DFT results

1. tungsten in Im-3m, #229, freestanding (100) thin film (t = 0.48 nm), 3 ML, T = 300 K, I ∥ [011]: DFT-r2SCAN (remark: not checked against measurements; magnetic here, unlike the bulk, perhaps spuriously; functionals differ widely on its moments) ballistic conductance per unit width G/W 7.89 G₀/nm, ballistic Landauer conductance per cross-sectional area G/A 1.28 ×10¹⁵ S/m², ratio of ballistic conductance per cross-sectional area to that of the bulk 1.62, conductivity relative to bulk at the same constant relaxation time 1.11, majority-spin ballistic conductance fraction G_maj/(G_maj + G_min) 69 %
2. Rh in Fm-3m, free-standing 1.32 nm thick (111) film, 6 atomic layers, 300 K, current along [1-21]: DFT-r2SCAN (remark: not checked against measurements; magnetic here, unlike the bulk, perhaps spuriously; functionals differ widely on its moments) ballistic conductance per unit width for a Fermi level shift of -0.2 eV 32.8 G₀/nm, ballistic conductance per unit width for a Fermi level shift of -0.1 eV 31.9 G₀/nm, ballistic conductance per unit width for a Fermi level shift of +0.1 eV 30.0 G₀/nm, ballistic conductance per unit width for a Fermi level shift of +0.2 eV 30.5 G₀/nm
3. ruthenium in P63/mmc, #194, freestanding (0001) thin film (t = 1.49 nm), 7 ML, T = 300 K, I ∥ [1-100]: RPBE on rescaled r2SCAN geometries (remark: not checked against measurements) ballistic conductance per unit width for a Fermi level shift of -0.2 eV 28.5 G₀/nm, ballistic conductance per unit width for a Fermi level shift of -0.1 eV 30.8 G₀/nm, ballistic conductance per unit width for a Fermi level shift of +0.1 eV 28.7 G₀/nm, ballistic conductance per unit width for a Fermi level shift of +0.2 eV 28.9 G₀/nm
4. molybdenum phosphide in P-6m2, #187, freestanding (10-10) thin film (t = 1.12 nm), 8-atomic-layer slab with inequivalent surfaces, ordered H overlayer adsorbed on the P-terminated top at a coverage of 9.7 atoms nm⁻², current in the [1-210] direction at 300 K: PBEsol + non-self-consistent spin-orbit coupling on rescaled r2SCAN geometries (remark: not checked against measurements) ballistic conductance per unit width G/W 7.43 G₀/nm, ballistic Landauer conductance per cross-sectional area G/A 0.517 ×10¹⁵ S/m², ratio of ballistic conductance per cross-sectional area to that of the bulk 0.824, conductivity relative to bulk at the same constant relaxation time 0.571, ballistic conductance ratio G/G_clean (same crystallographic direction) 0.926
5. iridium in Fm-3m, #225, freestanding (100) thin film (t = 0.77 nm), slab of 4 atomic layers, ordered F adlayer (6.7 atoms/nm²) on the top surface, 300 K, transport along [011]: RPBE on rescaled r2SCAN geometries (remark: not checked against measurements) ballistic conductance per unit width for a Fermi level shift of -0.2 eV 14.2 G₀/nm, ballistic conductance per unit width for a Fermi level shift of -0.1 eV 14.4 G₀/nm, ballistic conductance per unit width for a Fermi level shift of +0.1 eV 13.1 G₀/nm, ballistic conductance per unit width for a Fermi level shift of +0.2 eV 11.9 G₀/nm
6. Ru2Si in Pnma, #62, freestanding (010) thin film (t = 0.4 nm), 2 ML, T = 300 K, I ∥ [001]: PBEsol on rescaled r2SCAN geometries (remark: not checked against measurements; very sensitive to the Fermi level) ballistic conductance per unit width G/W 1.75 G₀/nm, ballistic Landauer conductance per cross-sectional area G/A 0.340 ×10¹⁵ S/m², ratio of ballistic conductance per cross-sectional area to that of the bulk 0.621, conductivity relative to bulk at the same constant relaxation time 0.443
7. ruthenium aluminide in Pm-3m, #221, freestanding (110) thin film (t = 1.9 nm), slab of 9 atomic layers, ordered H adlayer (7.9 atoms/nm²) on the top surface, 300 K, transport along [001]: PBEsol on rescaled r2SCAN geometries (remark: not checked against measurements; a slightly lower magnetic state may exist) ballistic conductance per unit width for a Fermi level shift of -0.2 eV 27.8 G₀/nm, ballistic conductance per unit width for a Fermi level shift of -0.1 eV 29.2 G₀/nm, ballistic conductance per unit width for a Fermi level shift of +0.1 eV 26.2 G₀/nm, ballistic conductance per unit width for a Fermi level shift of +0.2 eV 24.1 G₀/nm
8. scandium trialuminide in Pm-3m, #221, freestanding (100) thin film (t = 1.02 nm), 5 atomic layers, Al-terminated on both sides, T = 300 K, transport along [011]: PBEsol on rescaled r2SCAN geometries (remark: not checked against measurements) ballistic conductance per unit width G/W 6.82 G₀/nm, ballistic Landauer conductance per cross-sectional area G/A 0.519 ×10¹⁵ S/m², ratio of ballistic conductance per cross-sectional area to that of the bulk 0.900, conductivity relative to bulk at the same constant relaxation time 0.823
9. CoSi2 in Fm-3m, free-standing 0.75 nm thick (110) film, 4 atomic layers, with 5 F atoms/nm² adsorbed in an ordered layer on the top face, 300 K, current along [1-10]: DFT-r2SCAN (remark: not checked against measurements) ballistic conductance per unit width G/W 5.59 G₀/nm, ballistic Landauer conductance per cross-sectional area G/A 0.577 ×10¹⁵ S/m², ratio of ballistic conductance per cross-sectional area to that of the bulk 0.722, conductivity relative to bulk at the same constant relaxation time 0.400, ballistic conductance ratio G/G_clean (same crystallographic direction) 0.771
10. RhAl in Pm-3m, free-standing 1.05 nm thick (110) film, 5 atomic layers, with 8 F atoms/nm² adsorbed in an ordered layer on the top face, 300 K, current along [1-10]: RPBE on rescaled r2SCAN geometries (remark: not checked against measurements) ballistic conductance per unit width G/W 5.05 G₀/nm, ballistic Landauer conductance per cross-sectional area G/A 0.367 ×10¹⁵ S/m², ratio of ballistic conductance per cross-sectional area to that of the bulk 0.874, conductivity relative to bulk at the same constant relaxation time 0.570, ballistic conductance ratio G/G_clean (same crystallographic direction) 0.958
11. cobalt in Fm-3m, #225, freestanding (100) thin film (t = 0.52 nm), 3 ML, T = 300 K, I ∥ [001]: RPBE on rescaled PBEsol geometries (remark: not checked against measurements) ballistic conductance per unit width for a Fermi level shift of -0.2 eV 9.82 G₀/nm, ballistic conductance per unit width for a Fermi level shift of -0.1 eV 9.94 G₀/nm, ballistic conductance per unit width for a Fermi level shift of +0.1 eV 11.8 G₀/nm, ballistic conductance per unit width for a Fermi level shift of +0.2 eV 11.3 G₀/nm
12. titanium monosilicide in Pnma, #62, freestanding (010) thin film (t = 0.73 nm), 4 ML, T = 300 K, I ∥ [100]: PBEsol on rescaled r2SCAN geometries (remark: not checked against measurements) ballistic conductance per unit width for a Fermi level shift of -0.2 eV 3.72 G₀/nm, ballistic conductance per unit width for a Fermi level shift of -0.1 eV 3.23 G₀/nm, ballistic conductance per unit width for a Fermi level shift of +0.1 eV 2.97 G₀/nm, ballistic conductance per unit width for a Fermi level shift of +0.2 eV 3.11 G₀/nm
13. nickel monoaluminide in Pm-3m, #221, freestanding (111) thin film (t = 0.74 nm), thickness 9 atomic layers, two Al-terminated surfaces, plus an ordered top-side Cl adlayer, areal density 7.1 at./nm², T = 300 K, I ∥ [10-1]: DFT-r2SCAN (remark: not checked against measurements) ballistic conductance per unit width for a Fermi level shift of -0.2 eV 7.47 G₀/nm, ballistic conductance per unit width for a Fermi level shift of -0.1 eV 8.00 G₀/nm, ballistic conductance per unit width for a Fermi level shift of +0.1 eV 9.66 G₀/nm, ballistic conductance per unit width for a Fermi level shift of +0.2 eV 10.1 G₀/nm
14. aluminum in Fm-3m, #225, freestanding (100) thin film (t = 1.2 nm), 6 ML, T = 300 K, I ∥ [001]: DFT-r2SCAN (remark: not checked against measurements) ballistic conductance per unit width for a Fermi level shift of -0.2 eV 20.6 G₀/nm, ballistic conductance per unit width for a Fermi level shift of -0.1 eV 21.7 G₀/nm, ballistic conductance per unit width for a Fermi level shift of +0.1 eV 22.2 G₀/nm, ballistic conductance per unit width for a Fermi level shift of +0.2 eV 22.8 G₀/nm
15. tantalum in Im-3m, #229, freestanding (110) thin film (t = 0.7 nm), slab of 3 atomic layers, ordered Cl adlayer (6.5 atoms/nm²) on the top surface, 300 K, transport along [1-1-1]: DFT-r2SCAN (remark: not checked against measurements) ballistic conductance per unit width for a Fermi level shift of -0.2 eV 9.00 G₀/nm, ballistic conductance per unit width for a Fermi level shift of -0.1 eV 9.32 G₀/nm, ballistic conductance per unit width for a Fermi level shift of +0.1 eV 8.87 G₀/nm, ballistic conductance per unit width for a Fermi level shift of +0.2 eV 9.06 G₀/nm
16. titanium disilicide in Fddd, #70, freestanding (001) thin film (t = 0.85 nm), a < b < c setting, 4 atomic planes, 300 K, I ∥ [100]: PBEsol on rescaled r2SCAN geometries (remark: not checked against measurements) ballistic conductance per unit width for a Fermi level shift of -0.2 eV 5.81 G₀/nm, ballistic conductance per unit width for a Fermi level shift of -0.1 eV 6.13 G₀/nm, ballistic conductance per unit width for a Fermi level shift of +0.1 eV 8.59 G₀/nm, ballistic conductance per unit width for a Fermi level shift of +0.2 eV 9.09 G₀/nm